* Y2Pt3Al5 [Cmc21]: r2SCAN meta-GGA bulk modulus 123 GPa
* Zn₂HfTiN₄ [Cc, no. 9]: GGA-PBEsol bulk modulus 182 GPa
* NiSnGe2O7 [P1]: r2SCAN+U bulk modulus 113 GPa
* Li₆SbTe₂ [P-3m1, no. 164]: r2SCAN+D4 bulk modulus 27 GPa